an extra Sb atom in amorphous Cu50Zr50 (relaxed from the largest voids, mean over sites) was studied in RPBE on r2SCAN geometries (remark: not checked against measurements; a learned potential made the glass), where its dissolution energy relative to bulk Sb equals -0.57 eV. Within r2SCAN+rVV10, one HF molecule in GeSe2 glass (most stable site in a single supercell, center 3.08 Å from the nearest unperturbed host atom, shortest guest–host distance d(H–Se) = 2.29 Å) (remark: not checked against measurements; a learned potential made the glass) is found to have an E_sol (vs. free gas, < 0 if bound) of -0.48 eV and a zero-point energy correction to the solution energy of 0.05 eV. Within DFT-r2SCAN, an extra Ir atom in amorphous TiO2 (charge +3, Fermi level at mid-gap, mean over cells' lowest sites) (remark: not checked against measurements; a learned potential made the glass) is found to have a dissolution energy relative to bulk Ir of 0.08 eV and a dissolution energy with respect to a free Ir atom of -7.03 eV. an extra Ag atom in hydrogenated amorphous carbon (a-C:H) with 36% H (charge 0, mean over cells' lowest sites) was studied in PBEsol on r2SCAN geometries (remark: not checked against measurements; the glass is a bond-switching model; charge or spin leaves the guest in some cells; an electronic state is unsure), where its dissolution energy relative to bulk Ag equals 2.35 eV and its dissolution energy with respect to a free Ag atom equals -0.74 eV. One H2 molecule in ZnSnO3 glass (most stable site in a single supercell, center 2.29 Å from the nearest unperturbed host atom, shortest guest–host distance d(H–O) = 2.16 Å) was studied in rev-vdW-DF2 on r2SCAN+rVV10 geometries (remark: not checked against measurements; a learned potential made the glass; for the intact gas, which may also react with the glass; a lower site may be missing), where its E_sol (vs. free gas, < 0 if bound) equals 0.51 eV. interstitial Ru in amorphous TeO2 (charge state q = -1, electron chemical potential at midgap, average over the cells' most stable sites) was studied in DFT-r2SCAN (remark: not checked against measurements; a learned potential made the glass), where its dissolution energy relative to bulk Ru equals 1.79 eV and its dissolution energy with respect to a free Ru atom equals -4.49 eV. A Ca_Ir center in tetragonal IrO2 (space group P4_2/mnm, #136) was studied in PBEsol on r2SCAN geometries (remark: not checked against measurements), where its solution energy of Ca relative to bulk Ca and bulk Ir equals -3.35 eV. Within RPBE on r2SCAN geometries, a K_Ir center in cubic IrAl (space group Pm-3m, #221) (remark: not checked against measurements) is found to have a solution energy of K relative to bulk K and bulk Ir of 6.40 eV. Within DFT-r2SCAN, Cr on Ta's site in Ta2N (space group P-31m) (rich limits set by the pure elements or spontaneous vacancies, ignoring other compounds) (remark: not checked against measurements) is found to have a defect formation energy of dissolved Cr, Ta-rich chemical potentials, bulk Cr reference of 1.40 eV and a defect formation energy of dissolved Cr, N-rich chemical potentials, bulk Cr reference of -0.14 eV. An In_Nb center in hexagonal NbN (space group P-6m2, #187) (chemical potentials bounded by the elemental phases or spontaneous vacancy formation, competing compounds not considered) was studied in RPBE on r2SCAN geometries (remark: not checked against measurements), where its defect formation energy of dissolved In, Nb-rich chemical potentials, bulk In reference equals 5.01 eV and its defect formation energy of dissolved In, N-rich chemical potentials, bulk In reference equals 3.10 eV. F bound to a monovacancy in cubic V (space group Im-3m, #229) (F coordinated by 5 V, vacancy formation energy included, F referenced to gas-phase F2) was studied in RPBE on rescaled r2SCAN geometries (remark: not checked against measurements; run without spin, though r2SCAN would give the crystal moments), where its heat of solution without zero-point correction equals -0.61 eV and its impurity solution energy after r2SCAN zero-point correction equals -0.58 eV. Within PBEsol on r2SCAN geometries, amorphous SiOCN with 11% H and one added Sn atom (charge state q = +2, electron chemical potential at midgap, average over the cells' most stable sites) (remark: not checked against measurements; the glass is a bond-switching model) is found to have a dissolution energy relative to bulk Sn of 3.07 eV and a dissolution energy with respect to a free Sn atom of -0.50 eV. Interstitial B in ZrC (space group Fm-3m) (most stable site, B next to 3 C and 1 Zr, B taken from α-rhombohedral B) was studied in RPBE on rescaled r2SCAN geometries (remark: not checked against measurements), where its heat of solution without zero-point correction equals 2.39 eV. Within PBE0-D3(BJ) on r2SCAN+rVV10 geometries, one H2 molecule in ZrSiO4 glass (most stable site in a single supercell, center 2.52 Å from the nearest unperturbed host atom, shortest guest–host distance d(H–O) = 2.34 Å) (remark: not checked against measurements; a learned potential made the glass) is found to have an E_sol (vs. free gas, < 0 if bound) of -0.11 eV. F bound to the Ti vacancy in tetragonal Ti2CN (space group I4_1/amd, #141) (F in V_Ti (5 Ti, 1 C nearby), displaced host C, solution energy with vacancy formation, μ_F from F2(g), μ_Ti = elemental Ti) was studied in r2SCAN+rVV10 on rescaled r2SCAN geometries (remark: not checked against measurements), where its heat of solution without zero-point correction equals 2.82 eV and its impurity solution energy after r2SCAN zero-point correction equals 2.84 eV. Within optB86b-vdW on r2SCAN geometries, a Ni_i center in hexagonal TaB2 (space group P6/mmm, #191) (remark: not checked against measurements; it pushes an atom of B off its site) is found to have a dissolution energy of Ni, referenced to bulk Ni of 4.12 eV. an interstitial Ni atom in a-SiOₓ (x = 1.5) (charge state q = +2, electron chemical potential at midgap, average over the cells' most stable sites) was studied in DD-PBE0 on r2SCAN geometries (remark: not checked against measurements; the glass is a bond-switching model; this method may prefer other sites), where its dissolution energy with respect to a free Ni atom equals 1.40 eV. Al on N's site in TaN (space group P-62m) was studied in optB86b-vdW on r2SCAN geometries (remark: not checked against measurements; may not be converged with the cell's size), where its dissolution energy of Al with bulk Al and N2 as reference states equals 8.83 eV. Within HSE06 on r2SCAN geometries, an extra Fe atom in organosilicate glass (SiCOH) with one methyl group to each Si (charge -1, Fermi level at mid-gap, mean over cells' lowest sites) (remark: not checked against measurements; the glass is a bond-switching model) is found to have a dissolution energy with respect to a free Fe atom of 1.56 eV. Within DFT-r2SCAN, a Mo_Nb center in hexagonal NbB2 (space group P6/mmm, #191) (remark: not checked against measurements; the ideal crystal is unstable in this method) is found to have a solution energy of Mo relative to bulk Mo and bulk Nb of 1.49 eV. Within PBEsol on r2SCAN geometries, a Ge_Pd center in hexagonal Pd2Si (space group P-62m, #189) (energetically preferred site among the inequivalent ones) (remark: not checked against measurements) is found to have a solution energy of Ge relative to bulk Ge and bulk Pd of 1.71 eV. an extra W atom in organosilicate glass (SiCOH) with one methyl group to each Si (charge +1, Fermi level at mid-gap, mean over cells' lowest sites) was studied in r2SCAN+rVV10 on r2SCAN geometries (remark: not checked against measurements; the glass is a bond-switching model), where its dissolution energy relative to bulk W equals 5.52 eV and its dissolution energy with respect to a free W atom equals -2.83 eV. Within RPBE on r2SCAN geometries, interstitial Pt in amorphous WSi2 (relaxed from the largest voids, site-averaged) (remark: not checked against measurements; a learned potential made the glass) is found to have a dissolution energy relative to bulk Pt of -1.30 eV. Ar bound to the Ti vacancy in tetragonal TiAl (space group P4/mmm, #123) (V_Ti-trapped Ar, 4 Ti/8 Al coordination, V_Ti formation counted, referenced to Ar(g) and pure Ti) was studied in DFT-r2SCAN (remark: not checked against measurements; run without spin, though r2SCAN would give the crystal moments), where its heat of solution without zero-point correction equals 6.40 eV and its dissolution energy including zero-point vibrational energy equals 6.42 eV. Within RPBE on r2SCAN geometries, a Co_Mo center in cubic Mo3Si (space group Pm-3n, #223) (chemical potentials bounded by the elemental phases or spontaneous vacancy formation, competing compounds not considered) (remark: not checked against measurements) is found to have a defect formation energy of dissolved Co, Mo-rich chemical potentials, bulk Co reference of 1.06 eV and a defect formation energy of dissolved Co, Si-rich chemical potentials, bulk Co reference of 0.65 eV. Au on N's site in Ta5N6 (space group P63/mcm) was studied in DFT-r2SCAN (remark: not checked against measurements; the ideal crystal is unstable in this method), where its dissolution energy of Au with bulk Au and N2 as reference states equals 5.38 eV. Within RPBE on r2SCAN geometries, a Rh_Al center in cubic PtAl2 (space group Fm-3m, #225) (remark: not checked against measurements) is found to have a solution energy of Rh relative to bulk Rh and bulk Al of 1.19 eV. Within PBEsol on r2SCAN geometries, Li on Au's site in AuAl2 (space group Fm-3m) (remark: not checked against measurements) is found to have a solution energy of Li relative to bulk Li and bulk Au of 2.37 eV. Within PBEsol on r2SCAN geometries, Fe on Ta's site in Ta2C (space group P-3m1) (remark: not checked against measurements) is found to have a solution energy of Fe relative to bulk Fe and bulk Ta of 2.25 eV. A B_i center in hexagonal Ti2AlN (space group P6_3/mmc, #194) (energetically preferred site, B with 3 Al and 6 Ti neighbors, B2H6 as the B source, H2 released) was studied in RPBE on rescaled r2SCAN geometries (remark: not checked against measurements), where its heat of solution without zero-point correction equals 1.13 eV and its impurity solution energy after r2SCAN zero-point correction equals 0.79 eV. Be on Al's site in Mo3Al (space group Pm-3n) (rich limits set by the pure elements or spontaneous vacancies, ignoring other compounds) was studied in RPBE on r2SCAN geometries (remark: not checked against measurements), where its defect formation energy of dissolved Be, Mo-rich chemical potentials, bulk Be reference equals -0.11 eV and its defect formation energy of dissolved Be, Al-rich chemical potentials, bulk Be reference equals 0.81 eV. Within DD-PBE0 on r2SCAN geometries, an interstitial Rh in PSG, P/Si = 0.125 (charge state 0, averaged over the lowest-energy site in each cell) (remark: not checked against measurements; the glass is a bond-switching model) is found to have a dissolution energy with respect to a free Rh atom of -1.16 eV.